Computed values

With r²SCAN+rVV10, we obtain for a w-Al0.67Sc0.33N(0001) capacitor (Mo(110) electrodes, shorted, V = 0) (8 cation planes thick, ordered alloy with zigzag chains of the rarer cation, bcc Mo strained to fit the film, abrupt single-domain model, with Al in place of the metal of the electrode's first plane at its top interface, polarized away from the top interface, at the interface that the polarization points away from) (remark: not checked against measurements; an electrode reconstructed) an areal density of N(film)–Al(electrode) contacts of 10.9 per nm², a smallest interatomic separation between film-side N and electrode-side Al of 1.91 Å, an avg. contact length, film N to electrode Al of 1.95 Å, an areal density of Sc(film)–Al(electrode) contacts of 12.1 per nm², a smallest interatomic separation between film-side Sc and electrode-side Al of 2.71 Å and an avg. contact length, film Sc to electrode Al of 3.17 Å.